{"compound": "monoclinic OsAl15Bi8As8 (osmium aluminum bismuth arsenide)", "space_group": "C2, No. 5", "method": "r²SCAN+rVV10", "K0 [GPa]": 61}
{"compound": "Sc2Co3Ge5", "space_group": "Cmc21", "method": "GGA-PBEsol", "K0 [GPa]": 139}
{"compound": "monoclinic Cu2CdSiTeSe3", "space_group": "Cm, No. 8", "method": "r²SCAN+rVV10", "K0 [GPa]": 66}
{"compound": "Ba3Co2O7", "space_group": "Ccce", "method": "r²SCAN", "K0 [GPa]": 97}
{"compound": "hexagonal Co2AsTe2", "space_group": "P6_3/mmc, No. 194", "method": "GGA-PBEsol", "K0 [GPa]": 74}
{"compound": "tetragonal Zr2Pd3Cu intermetallic", "space_group": "P4mm, No. 99", "method": "r²SCAN", "K0 [GPa]": 158}
{"compound": "Zr2Ta2C3", "space_group": "C2/m", "method": "r²SCAN", "K0 [GPa]": 220}
{"compound": "orthorhombic Au2O(SeO3)2", "space_group": "Pba2, No. 32", "method": "r²SCAN+rVV10", "K0 [GPa]": 43}
{"compound": "cubic Ba3InO (barium indium oxide)", "space_group": "Pm-3m, No. 221", "method": "r²SCAN", "K0 [GPa]": 34}
{"compound": "monoclinic Y2Ir2Ge (yttrium iridium germanide)", "space_group": "C2/c, No. 15", "method": "r²SCAN", "K0 [GPa]": 126}
{"compound": "cubic PbTiO3", "method": "r²SCAN", "K0 [GPa]": 193, "experiment": "PbTiO3 (tetragonal perovskite, P4mm): bulk modulus 82.4 GPa (Birch-Murnaghan fit, K0' assumed 4.0, X-ray diffraction compression)"}
{"compound": "orthorhombic Sm2TlTe (samarium thallium telluride)", "space_group": "Cmcm, No. 63", "method": "r²SCAN+rVV10", "K0 [GPa]": 65}